r²SCAN+rVV10 run on slab model of the tetragonal Hf0.5Zr0.5O2 (101) surface (P42/nmc, free-standing, 3 cation layers), indices defined for lattice constants 3.6, 3.6, 5.2 Å, hafnium and zirconium occupying alternate planes, double-sided adsorption with 4 H2O per side in a 45 Å² cell (remark: not checked against measurements; it may have no barrier to the lower form; sensitive to the arrangement of H; only metastable) finished: average metal–oxygen bond distance for O bonded to 3 cations on the side with the lower vacuum level = 2.08 Å, mean Bader (AIM) charge per O atom bonded to 3 cations at the face whose vacuum level lies lower = -1.29 e, average metal–oxygen bond distance for O bonded to 4 cations on the side with the lower vacuum level = 2.25 Å, mean Bader (AIM) charge per O atom bonded to 4 cations at the face whose vacuum level lies lower = -1.33 e, average bond length of OH bonded to 1 cation on the surface with the lower vacuum level = 2.10 Å, ⟨q_Bader⟩ for OH coordinated by 1 cation on the lower-E_vac surface = -0.70 e